tetragonal Y2VAsO8 in I-4m2, No. 119, neutral Y monovacancy (site 1 of 2), 36-atom supercell
functional: HSE06 hybrid DFT
theoretical max. energy gap near E_F: 2.837 eV
theoretical energy separation between the highest filled and lowest empty states: 0.000 eV
net spin magnetic moment per cell: 3 μB
maximum local spin moment: 0.450 μB